DFT results

Q: What does DFT-PBEsol give for Hf3Nb3C2N4 (Cm, monoclinic)?
A: The V/N is 11.1 Å³/atom.

Q: What does DFT (LDA) give for GaY3N4 (P-43m, cubic)?
A: The theoretical electronic band gap is 0.36 eV.